Calculated properties

Ga$_{4}$Te$_{2}$SeS (No. 160) by r2SCAN+D3(BJ) → min. optical phonon freq. at Γ (imag. as negative) 18.88 cm^-1
AgGa$_{3}$P$_{2}$Se$_{2}$ (No. 115) by PET-OMAD-S (machine-learned potential) → min. optical phonon freq. at Γ (imag. as negative) 40.10 cm^-1, average κ$_{L}$ at 300 K 2.924 W m⁻¹ K⁻¹, phonon thermal conductivity κ$_{ph}$ in the plane normal to c at 300 K 3.715 W m⁻¹ K⁻¹, κ$_{L}$ along the c axis at 300 K 1.341 W m⁻¹ K⁻¹, directionally averaged lattice thermal conductivity at 300 K without isotope scattering 2.963 W m⁻¹ K⁻¹
Pb$_{7}$SnS$_{8}$ (No. 225) by LDA → min. optical phonon freq. at Γ (imag. as negative) 19.33 cm^-1
ScInS$_{3}$ (No. 11) by r2SCAN+D3(BJ) → min. optical phonon freq. at Γ (imag. as negative) 27.90 cm^-1
InSbSe$_{2}$ (No. 123) by PBEsol → min. optical phonon freq. at Γ (imag. as negative) 50.48 cm^-1
ordered CdSe$_{0.4}$Te$_{0.6}$ (No. 119) by PBEsol → min. optical phonon freq. at Γ (imag. as negative) 28.92 cm^-1, average κ$_{L}$ at 300 K 3.771 W m⁻¹ K⁻¹, phonon thermal conductivity κ$_{ph}$ in the plane normal to c at 300 K 4.074 W m⁻¹ K⁻¹, directionally averaged lattice thermal conductivity at 300 K without isotope scattering 3.814 W m⁻¹ K⁻¹
Sc$_{3}$NiIn$_{2}$ (No. 123) by PBEsol → min. optical phonon freq. at Γ (imag. as negative) 73.62 cm^-1
Sc2CAs (P63/mmc) by SevenNet-l3i5 (machine-learned potential) → min. optical phonon freq. at Γ (imag. as negative) 99.92 cm^-1
CsRbAgSb (No. 11) by SevenNet-0+D3(BJ) (machine-learned potential) (remark: doubtful: it relaxed to a cell whose proportions differ from the given one's by over 8%) → min. optical phonon freq. at Γ (imag. as negative) 41.17 cm^-1
CdI2-type SiS2 (P-3m1) by rev-vdW-DF2 → min. optical phonon freq. at Γ (imag. as negative) 228.6 cm^-1
Cs$_{2}$AuCl (No. 63) by LDA → min. optical phonon freq. at Γ (imag. as negative) 20.09 cm^-1
ordered Sc$_{0.75}$In$_{0.25}$N (No. 47), +2.4% biaxial strain in the (010) plane by r2SCAN → min. optical phonon freq. at Γ (imag. as negative) 109.9 cm^-1
InGaPSb (No. 160), +3.6% uniaxial strain along [0001] by r2SCAN → min. optical phonon freq. at Γ (imag. as negative) 36.30 cm^-1
Al5As2Sb3 (R-3m), -3% biaxial strain in the (11-20) plane, other dimensions held by PBEsol → min. optical phonon freq. at Γ (imag. as negative) 54.43 cm^-1
In$_{2}$GaAlP$_{4}$ (No. 6), -3% uniaxial strain along [010] by PBEsol → min. optical phonon freq. at Γ (imag. as negative) 48.60 cm^-1
TiAg (No. 51) by HSE06 → min. optical phonon freq. at Γ (imag. as negative) 85.61 cm^-1